HSE predicts that Fe7Co2 (No. 164) (+1.5% (0001) biaxial strain) has a DOS near EF (about ±0.2 eV) of 0.247 states/eV per atom, a spin polarization near the Fermi level of -33.72 % and a largest single-site spin moment (m_max) of 2.943 Bohr magnetons. GGA-PBEsol gives Ba2Sr2Se3Te (No. 47) (+2% (001) biaxial strain) a calculated Eg (direct) of 1.687 eV.